[LAK on r2SCAN geometries] amorphous 2:3:1 indium-gallium-zinc oxide, In atom (bonded to 5 O; to 6 O without the defect; 2.30 Å from the defect) at an O vacancy (charge +2; the missing O was bonded to 1 In and 2 Ga; nearest metals Ga at 2.2 Å, In at 2.3 Å, Ga at 2.4 Å, Ga at 3.4 Å and Zn at 3.5 Å) (remark: such values missed their lab check, which had only other elements; a learned potential made the glass): C_Q(¹¹⁵In) = 290 MHz
[HSE06 on r2SCAN geometries] a-InGaZnO4 cooled at a rate of 3 × 10¹² K/s, In atom (bonded to 6 O; 3.44 Å from the defect) at an O vacancy (charge 0; the missing O was bonded to 3 Ga; nearest metals Ga at 1.7 Å, Ga at 1.9 Å, Ga at 2.4 Å, Ga at 2.8 Å and Zn at 3.3 Å) (remark: such values missed their lab check, which had only other elements; a learned potential made the glass): C_Q(¹¹⁵In) = 198 MHz
[LAK on r2SCAN geometries] amorphous 10:1:1 indium-gallium-zinc oxide, In atom (bonded to 6 O; to 5 O without the defect; 2.60 Å from the defect) at interstitial H (charge -1; as a hydroxyl; nearest metals In at 2.5 Å, In at 2.6 Å, In at 2.8 Å, In at 2.8 Å and Zn at 3.4 Å) (remark: such values missed their lab check, which had only other elements; a learned potential made the glass; it may ionize in a larger cell; metals trap two of the electrons, and in HSE06 such forms are almost never as stable as charge +1): C_Q(¹¹⁵In) = -335 MHz
[r2SCAN] amorphous In-Ga oxide (In:Ga = 2:1), In atom (bonded to 6 O at 2.11 to 2.44 Å), defect-free, quenched sample 2 (remark: such values missed their lab check, which had only other elements; a learned potential made the glass): C_Q(¹¹⁵In) = -234 MHz, EFG asymmetry parameter η = 0.57
[r2SCAN with semicore states] amorphous 5:1:3 indium-gallium-zinc oxide, In atom (bonded to 5 O at 2.00 to 2.25 Å), defect-free, melt-quenched sample 2 (remark: such values missed their lab check, which had only other elements; a learned potential made the glass): C_Q(¹¹⁵In) = -195 MHz
[HSE06 on r2SCAN geometries] In2O3 (amorphous), In atom (bonded to 5 O; 3.65 Å from the defect) at an O vacancy holding one H (charge +1; as H on metal; the missing O was bonded to 3 In; nearest metals In at 2.3 Å, In at 2.7 Å, In at 2.8 Å, In at 2.8 Å and In at 3.6 Å) (remark: such values missed their lab check, which had only other elements; a learned potential made the glass): C_Q(¹¹⁵In) = 194 MHz
[r2SCAN with semicore states] amorphous 2:2:1 indium-gallium-zinc oxide, In atom (bonded to 6 O at 2.08 to 2.61 Å), defect-free, melt-quenched sample 8 (remark: such values missed their lab check, which had only other elements; a learned potential made the glass): C_Q(¹¹⁵In) = -213 MHz
[HSE06 on r2SCAN geometries] amorphous 4:2:3 indium-gallium-zinc oxide, In atom (bonded to 5 O at 2.04 to 2.40 Å), defect-free, melt-quenched sample 4 (remark: such values missed their lab check, which had only other elements; a learned potential made the glass): C_Q(¹¹⁵In) = 280 MHz
[HSE06 on r2SCAN geometries] a-InGaO (In:Ga = 1:2), In atom (bonded to 5 O; to 6 O without the defect; 2.22 Å from the defect) at an O vacancy (charge 0; the missing O was bonded to 1 In and 2 Ga; nearest metals Ga at 1.6 Å, Ga at 1.7 Å, In at 2.2 Å, In at 3.3 Å and Ga at 3.5 Å) (remark: such values missed their lab check, which had only other elements; a learned potential made the glass): C_Q(¹¹⁵In) = 309 MHz
[r2SCAN] amorphous 4:1:1 indium-gallium-zinc oxide, In atom (bonded to 6 O; 4.00 Å from the defect) at interstitial H (charge -1; as H on metal; nearest metals Zn at 1.6 Å, In at 1.8 Å, In at 3.0 Å, Ga at 3.2 Å and In at 3.2 Å) (remark: such values missed their lab check, which had only other elements; a learned potential made the glass; usually not the lowest form at this charge): C_Q(¹¹⁵In) = -101 MHz, EFG asymmetry parameter η = 0.86
[HSE06 on r2SCAN geometries] amorphous 2:1:1 indium-gallium-zinc oxide, In atom (bonded to 5 O at 2.07 to 2.32 Å) (the lower in coupling of 2 such), defect-free, melt-quenched sample 7 (remark: such values missed their lab check, which had only other elements; a learned potential made the glass; the sign means little, as η is near 1): C_Q(¹¹⁵In) = -178 MHz
[LAK on r2SCAN geometries] amorphous 3:1:1 indium-gallium-zinc oxide, In atom (neighbours O at 2.12, 2.13, 2.14, 2.17, 2.28 and 2.32 Å; nearest metal In at 3.05 Å; 2.68 Å from the defect) at interstitial H (charge +1; as a hydroxyl; nearest metals In at 2.6 Å, Zn at 2.7 Å, In at 2.7 Å, Ga at 2.7 Å and In at 2.8 Å) (remark: such values missed their lab check, which had only other elements; a learned potential made the glass): C_Q(¹¹⁵In) = 243 MHz, EFG asymmetry parameter η = 0.38
[r2SCAN with semicore states] amorphous 3:1:2 indium-gallium-zinc oxide, In atom (bonded to 5 O at 2.03 to 2.28 Å), defect-free, melt-quenched sample 6 (remark: such values missed their lab check, which had only other elements; a learned potential made the glass): C_Q(¹¹⁵In) = -345 MHz
[HSE06 on r2SCAN geometries] amorphous 1:2:1 indium-gallium-zinc oxide, In atom (bonded to 5 O; 2.81 Å from the defect) at an O vacancy holding one H (charge +1; as H on metal; the missing O was bonded to 2 In and 1 Ga; nearest metals In at 2.0 Å, In at 2.1 Å, Ga at 3.0 Å, In at 3.3 Å and Zn at 3.3 Å) (remark: such values missed their lab check, which had only other elements; a learned potential made the glass): C_Q(¹¹⁵In) = 313 MHz
[r2SCAN] amorphous 2:1:3 indium-gallium-zinc oxide, In atom (bonded to 5 O and 1 H; to 5 O without the defect; 2.07 Å from the defect) at an O vacancy holding two H (charge 0; as two H on metals; the missing O was bonded to 1 In and 2 Zn; nearest metals Zn at 2.2 Å, In at 2.2 Å, Zn at 2.4 Å, In at 2.9 Å and Zn at 3.2 Å) (remark: such values missed their lab check, which had only other elements; a learned potential made the glass): C_Q(¹¹⁵In) = -195 MHz, EFG asymmetry parameter η = 0.45
[r2SCAN] amorphous In-Ga-Zn oxide (In:Ga:Zn = 1:3:6), In atom (bonded to 6 O; 3.78 Å from the defect) at an O vacancy (charge 0; the missing O was bonded to 1 Ga and 3 Zn; nearest metals Zn at 1.5 Å, Zn at 1.6 Å, Zn at 1.9 Å, Ga at 2.6 Å and Zn at 3.1 Å) (remark: such values missed their lab check, which had only other elements; a learned potential made the glass; includes a lasting rearrangement of the glass): C_Q(¹¹⁵In) = -127 MHz, EFG asymmetry parameter η = 0.18
[LAK on r2SCAN geometries] a-InZnO (In:Zn = 1:1), In atom (bonded to 6 O; to 5 O without the defect; 2.67 Å from the defect) at interstitial H (charge -1; as a hydroxyl; nearest metals In at 2.6 Å, In at 2.6 Å, Zn at 2.7 Å, In at 2.7 Å and In at 2.9 Å) (remark: such values missed their lab check, which had only other elements; a learned potential made the glass; it may ionize in a larger cell; metals trap two of the electrons, and in HSE06 such forms are almost never as stable as charge +1): C_Q(¹¹⁵In) = -289 MHz
[LAK on r2SCAN geometries] amorphous 2:1:2 indium-gallium-zinc oxide, In atom (bonded to 6 O at 2.08 to 2.45 Å), defect-free, melt-quenched sample 1 (remark: such values missed their lab check, which had only other elements; a learned potential made the glass): C_Q(¹¹⁵In) = 199 MHz
[HSE06 on r2SCAN geometries] amorphous 3:2:1 indium-gallium-zinc oxide, In atom (bonded to 5 O at 2.00 to 2.20 Å), defect-free, melt-quenched sample 1 (remark: such values missed their lab check, which had only other elements; a learned potential made the glass): C_Q(¹¹⁵In) = -159 MHz
[HSE06 on r2SCAN geometries] a-InZnO (In:Zn = 1:2), In atom (bonded to 6 O; 3.70 Å from the defect) at interstitial H (charge -1; as H on metal; nearest metals Zn at 1.6 Å, In at 2.0 Å, Zn at 2.3 Å, Zn at 2.8 Å and In at 3.3 Å) (remark: such values missed their lab check, which had only other elements; a learned potential made the glass; usually not the lowest form at this charge): C_Q(¹¹⁵In) = -232 MHz
[LAK on r2SCAN geometries] amorphous In-Zn oxide (In:Zn = 5:1), In atom (bonded to 4 O at 2.01 to 2.13 Å), defect-free, quenched sample 1 (remark: such values missed their lab check, which had only other elements; a learned potential made the glass): C_Q(¹¹⁵In) = 307 MHz
[LAK on r2SCAN geometries] amorphous In-Ga oxide (In:Ga = 1:1), In atom (bonded to 6 O at 2.07 to 2.51 Å), defect-free, quenched sample 2 (remark: such values missed their lab check, which had only other elements; a learned potential made the glass): C_Q(¹¹⁵In) = 261 MHz
[r2SCAN] amorphous 1:4:1 indium-gallium-zinc oxide, In atom (with a share of the trapped electrons; neighbours O at 2.09, 2.25, 2.34 and 2.45 Å; nearest metal Ga at 2.61 Å; 1.09 Å from the defect) at an O vacancy (charge 0; the missing O was bonded to 1 In and 2 Ga; nearest metals In at 1.1 Å, Ga at 1.5 Å, Ga at 3.2 Å, Ga at 3.3 Å and Ga at 3.4 Å) (remark: such values missed their lab check, which had only other elements; a learned potential made the glass; includes a lasting rearrangement of the glass): C_Q(¹¹⁵In) = -483 MHz, EFG asymmetry parameter η = 0.12
[HSE06 on r2SCAN geometries] a-InGaO (In:Ga = 3:1), In atom (bonded to 4 O; to 5 O without the defect; 2.23 Å from the defect) at an O vacancy (charge 0; the missing O was bonded to 2 In and 1 Ga; nearest metals Ga at 1.6 Å, In at 2.0 Å, In at 2.2 Å, Ga at 3.0 Å and In at 3.5 Å) (remark: such values missed their lab check, which had only other elements; a learned potential made the glass): C_Q(¹¹⁵In) = -231 MHz
[r2SCAN] amorphous In-Zn oxide (In:Zn = 2:1), In atom (bonded to 6 O at 2.15 to 2.27 Å), defect-free, quenched sample 2 (remark: such values missed their lab check, which had only other elements; a learned potential made the glass): C_Q(¹¹⁵In) = 97 MHz, EFG asymmetry parameter η = 0.67